Q: What does r2SCAN+rVV10 give for cubic indium telluride (InTe) (Fm-3m) (300 K)?
A: The frequency ω at which the normalized cumulative κ$_L$ reaches 50% is 57 cm⁻¹ and the frequency ω at which the normalized cumulative κ$_L$ reaches 90% is 86 cm⁻¹.

Q: What does r2SCAN+U give for tetragonal bismuth nickel iridium oxide (BiNiIrO$_6$) (P4$_2$nm) (300 K)?
A: The frequency ω at which the normalized cumulative κ$_L$ reaches 50% is 62 cm⁻¹ and the frequency ω at which the normalized cumulative κ$_L$ reaches 90% is 132 cm⁻¹.

Task: estimate the r2SCAN+rVV10 result for AlSe (P63/mmc) (at 300 K).
Answer: frequency ω at which the normalized cumulative κ$_L$ reaches 50% 69 cm⁻¹ and frequency ω at which the normalized cumulative κ$_L$ reaches 90% 113 cm⁻¹

Q: What does r2SCAN+rVV10 give for orthorhombic barium strontium magnesium selenide (BaSrMgSe$_3$) (Pnma) (300 K)?
A: The frequency ω at which the normalized cumulative κ$_L$ reaches 50% is 42 cm⁻¹ and the frequency ω at which the normalized cumulative κ$_L$ reaches 90% is 103 cm⁻¹.

Q: What does r2SCAN+U give for Ca2NiMnO6 (P312) (at 300 K)?
A: The frequency ω at which the normalized cumulative κ$_L$ reaches 50% is 115 cm⁻¹ and the frequency ω at which the normalized cumulative κ$_L$ reaches 90% is 222 cm⁻¹.

Task: estimate the r2SCAN+U result for tetragonal magnesium nickel oxide (MgNiO$_2$) (P4/mmm) (300 K).
Answer: frequency ω at which the normalized cumulative κ$_L$ reaches 50% 88 cm⁻¹ and frequency ω at which the normalized cumulative κ$_L$ reaches 90% 317 cm⁻¹

Task: estimate the DFT (r2SCAN) result for moganite (SiO$_2$) (C2/c) (300 K).
Answer: frequency ω at which the normalized cumulative κ$_L$ reaches 50% 85 cm⁻¹ and frequency ω at which the normalized cumulative κ$_L$ reaches 90% 419 cm⁻¹

Q: What does r2SCAN+rVV10 give for monoclinic InSbSe (Cm) (300 K)?
A: The frequency ω at which the normalized cumulative κ$_L$ reaches 50% is 30 cm⁻¹ and the frequency ω at which the normalized cumulative κ$_L$ reaches 90% is 69 cm⁻¹.

Task: estimate the DFT (r2SCAN) result for MgTiNi2Sb2 (I-42d) (at 600 K).
Answer: frequency ω at which the normalized cumulative κ$_L$ reaches 50% 72 cm⁻¹ and frequency ω at which the normalized cumulative κ$_L$ reaches 90% 116 cm⁻¹

Task: estimate the DFT (r2SCAN) result for MgZn2BeO4 (I-42m) (at 600 K).
Answer: frequency ω at which the normalized cumulative κ$_L$ reaches 50% 93 cm⁻¹ and frequency ω at which the normalized cumulative κ$_L$ reaches 90% 244 cm⁻¹

Task: estimate the DFT (r2SCAN) result for tetragonal aluminum phosphide (AlP) (P4$_2$/mnm) (600 K).
Answer: frequency ω at which the normalized cumulative κ$_L$ reaches 50% 99 cm⁻¹ and frequency ω at which the normalized cumulative κ$_L$ reaches 90% 209 cm⁻¹

Task: estimate the DFT (r2SCAN) result for tetragonal magnesium gallium aluminum sulfide (MgGaAlS$_4$) (I-4) (600 K).
Answer: frequency ω at which the normalized cumulative κ$_L$ reaches 50% 55 cm⁻¹ and frequency ω at which the normalized cumulative κ$_L$ reaches 90% 111 cm⁻¹

Q: What does DFT (r2SCAN) give for lambda-PrBO$_3$ (600 K)?
A: The frequency ω at which the normalized cumulative κ$_L$ reaches 50% is 69 cm⁻¹ and the frequency ω at which the normalized cumulative κ$_L$ reaches 90% is 273 cm⁻¹.

Task: estimate the r2SCAN+rVV10 result for rhombohedral magnesium selenide (MgSe) (R3m) (300 K).
Answer: frequency ω at which the normalized cumulative κ$_L$ reaches 50% 58 cm⁻¹ and frequency ω at which the normalized cumulative κ$_L$ reaches 90% 104 cm⁻¹

Q: What does r2SCAN+rVV10 give for chalcostibite-type CuSbSe$_2$ (300 K)?
A: The frequency ω at which the normalized cumulative κ$_L$ reaches 50% is 29 cm⁻¹ and the frequency ω at which the normalized cumulative κ$_L$ reaches 90% is 62 cm⁻¹.

Q: What does DFT (r2SCAN) give for β-ZnP$_2$ (600 K)?
A: The frequency ω at which the normalized cumulative κ$_L$ reaches 50% is 48 cm⁻¹ and the frequency ω at which the normalized cumulative κ$_L$ reaches 90% is 86 cm⁻¹.